Calculated properties

MgCdSe2 [P-4m2] | r2SCAN | temperature derivative of the energy gap at 300 K: -0.60 meV/K | band gap ZPR: -102 meV | band-gap renormalisation ΔEg at T = 300 K: -232 meV | ΔEg (0 K → 300 K): -130 meV | average electronic contribution to the dielectric constant: 5.20
elpasolite Cs2NaScF6 [Fm-3m] | r2SCAN (remark: The zero-point shift is larger than 1.5 eV, far beyond any that we have tested, so it's doubtful) | lattice dilation term of the bandgap temperature coefficient at 300 K: -0.11 meV/K | zero-point lattice expansion (ZPLE) contribution to the band gap ZPR: -8 meV | thermal expansion contribution to the band gap renormalization at 300 K (including zero-point expansion): -26 meV
MoO3 [Pna21] | r2SCAN | phonon-induced slope of Eg(T) at 300 K without thermal expansion: -0.70 meV/K | zero-point vibrational correction to the bandgap without lattice expansion: -516 meV | vibrational correction to the static bandgap at 300 K without lattice expansion: -650 meV
spinel ZnIn2S4 | r2SCAN | temperature derivative of the energy gap at 300 K: -0.64 meV/K | band gap ZPR: -167 meV | band-gap renormalisation ΔEg at T = 300 K: -294 meV | ΔEg (0 K → 300 K): -127 meV | average electronic contribution to the dielectric constant: 6.50; vs experiment: ZnIn2S4 (phase not stated): electronic permittivity 6 (in the basal plane, 300 K, uniaxial (non-spinel) modification, infrared)